At the LAK on r2SCAN geometries level, an O atom (bonded to 2 In and 2 Zn; 2.54 Å from the defect) at an O vacancy (charge +2; the missing O was bonded to 1 In, 1 Ga and 1 Zn; nearest metals In at 2.2 Å, Zn at 2.7 Å, Ga at 2.8 Å, Zn at 3.0 Å and Zn at 3.2 Å) in a-InGaZnO4 at a low density of 5.24 g/cm³ (remark: such values missed their lab check; a learned potential made the glass) shows a ¹⁷O quadrupole coupling C_Q (eQV_zz/h) of -2.51 MHz.